Simulation summary

Within r²SCAN+rVV10 shifted to the HSE06 gap, IrF₄ (iridium tetrafluoride) in P2₁/c, monoclinic is found to have a n∞ of 2.12, an ε∞ of 4.50, a refractive index at a wavelength of 589 nm of 2.81, a birefringence in the long-wavelength limit of 0.249, an optical birefringence at 589 nm of 1.011 and a direct absorption onset at α = 1 μm⁻¹ of 2.05 eV.